Crystal & Space group & Case & Theory & Remark & Result & measured \\
\hline
Pt$_4$SSe$_4$Te$_3$ & Pm, no. 6 & sheet, layer number N = 1 & LDA & - & calculated smallest direct gap 0.731 eV & - \\
HfZr$_2$PtAu$_2$Al$_3$ & Amm2, no. 38 & - & v2-sregTM & - & density of states within about 0.4 eV of the Fermi level 0.423 states/eV per atom & - \\
hexagonal barium nickel trioxide & P6_3mc, No. 186 & Co(Ni) center, 1 in 6 & HSE06 & - & calculated gap between filled and empty levels 2.503 eV; net spin moment of the cell 1 μB; largest spin moment on one atom 0.967 μB & - \\
HfTi$_2$Se & - & (110) film, thickness: approx. 10 Å, indexing: ordered cell & rev-vdW-DF2 & - & density of states within about 0.2 eV of the Fermi level 0.832 states/eV per atom & - \\
Ba$_2$Mg$_5$Ag$_5$ & Pmmm, no. 47 & - & SevenNet-0 (machine-learned potential) & - & elastic Debye temperature 209.9 K & - \\
La$_3$Bi$_2$Se & P$\bar{3}$m1, no. 164 & (10$\bar{1}$0) surface, 7.8 Å thick layer & HSE03 & - & work function 2.92 eV & - \\
TaMoCuAl$_8$ & Cm, no. 8 & neutral vacancy on the Al sublattice (V$_{\mathrm{Al}}$) (next to 8 Al, 2 Mo and 2 Ta), 33-atom simulation cell, with respect to the elemental phases & r2SCAN+SOC & - & formation energy 2.04 eV & - \\
MgTaNi$_2$ & P4/mmm, no. 123 & - & r²SCAN & - & volume 14.8 Å³ per atom & - \\
Cd$_3$Zn$_3$S$_4$Te$_2$ & Cm, no. 8 & - & r²SCAN & - & lattice constant a 15.35 Å; lattice constant b 4.142 Å; lattice constant c 9.924 Å & - \\
BaBF$_5$ & Pmn2$_1$, no. 31 & - & r²SCAN & - & electron effective mass 0.59 electron masses & - \\
BaGa & I4/mmm, no. 139 & - & LDA & - & density of states within about 0.2 eV of the Fermi level 0.767 states/eV per atom & - \\
InGa$_3$Al$_2$AsSb$_5$ & P1, no. 1 & - & GGA-PBEsol & - & energy of mixing from Ga4Al2AsSb5 and In4Al2AsSb5 in the C2 structure 7.598 meV/atom & - \\
Ti$_4$MoIr$_3$ & I4/mmm, no. 139 & (100) surface, 8.8 Å thick layer & LDA & - & work function 4.31 eV & - \\
RuRhCoAl & P3m1 & (11-20) surface, 8.2 Å film & r2SCAN+rVV10 & - & surface energy 2.59 J/m² & - \\
Eu$_3$B$_2$O$_6$ & R$\bar{3}$c, no. 167 & substitutional Be on the B site (Be$_{\mathrm{B}}$), substituted fraction x = 1/8 & HSE06 & - & calculated widest gap near the Fermi level 2.299 eV; calculated gap between filled and empty levels 0.134 eV; net spin moment of the cell 83 μB; largest spin moment on one atom 6.819 μB & - \\
Hg$_2$ZnSe$_3$ & P3m1, no. 156 & - & HSE06 & - & calculated widest gap near the Fermi level 0.375 eV; calculated gap between filled and empty levels 0.375 eV & - \\
SrCa$_4$O$_5$ & C2/m, no. 12 & (010) surface, 5.1 Å thick layer & HLE16 & - & ionization energy 3.91 eV & - \\
Ti$_2$WB$_2$ & P4/mbm, no. 127 & - & r2SCAN+D3(BJ)-ATM & - & density of states within about 0.2 eV of the Fermi level 0.428 states/eV per atom & - \\
BiO$_2$ & P$\bar{1}$, no. 2 & substitutional Re on the Bi site (Re$_{\mathrm{Bi}}$) (6-fold site), substituted fraction x = 1/12 & DD-PBE0 & - & calculated gap between filled and empty levels 1.147 eV & - \\
anti-ThCr2Si2-type Gd$_2$BiO$_2$ & - & - & HISS & - & largest spin moment on one atom 6.848 μB & - \\
Hf$_5$Ti$_5$Ge$_6$ & Amm2, no. 38 & neutral vacancy on the Ge sublattice (V$_{\mathrm{Ge}}$) (site 3 of 4), 32-atom simulation cell, with respect to the elemental phases & SevenNet-l3i5 (machine-learned potential) & - & formation energy 3.00 eV & - \\
In$_5$AsSb$_4$ & I$\bar{4}$, no. 82 & (100) surface, 10.2 Å thick layer & WC & doubtful: it includes the strain energy of another functional's geometry & surface energy 0.57 J/m² & - \\
Y$_4$RuCu$_3$ & - & (110) film, thickness of about 7 Å, with substitution of the outermost Cu by Ni & HSE06 & - & work function 3.32 eV & - \\
RbNa$_2$NiO$_2$ & I4/mmm, no. 139 & (100) surface, 9.3 Å thick layer & r2SCAN+rVV10 & - & electron affinity 1.64 eV & - \\
perovskite CaHfS$_3$ & - & - & HSE06 & - & formation energy -1.95 eV per atom & - \\
SrLa$_7$ & Immm, no. 71 & (100) surface, 5.5 Å thick layer & PET-OMAD-S (machine-learned potential) & - & surface energy 0.66 J/m² & - \\
TiNb2 & I4/mmm & (110) surface, 11.5 Å film & r²SCAN & - & calculated band gap 0.00 eV & - \\
Pd$_2$Bi$_2$TeSe & P2$_1$, no. 4 & - & LDA & doubtful: it includes the strain energy of another functional's geometry & energy of mixing from PdBiSe and PdBiTe in the P213 structure 11.25 meV/atom & - \\
Pd$_2$Au$_3$In$_2$ & C2/m, no. 12 & (100) surface, 8.6 Å thick layer & r²SCAN & - & surface energy 1.20 J/m² & - \\
AgMnZrS$_4$ & Imma, no. 74 & - & MACE-MPA-0 (machine-learned potential) & not the ground state & formation energy -0.87 eV per atom & - \\
Tl$_4$SiS$_4$ & Cc, no. 9 & substitutional Cd on the Tl site (Cd$_{\mathrm{Tl}}$) (site 1 of 4), dopant: Cd, 6.25% & HSEsol & - & calculated widest gap near the Fermi level 1.042 eV; calculated gap between filled and empty levels 0.532 eV; net spin moment of the cell 1 μB; largest spin moment on one atom 0.155 μB & undoped Tl4SiS4 (phase not stated): band gap = 2.2 eV \\
CdI2-type CaI$_2$ & - & sheet, thickness of 2 layers & r2SCAN+D3(BJ) & - & cleavage energy 0.17 J/m² & - \\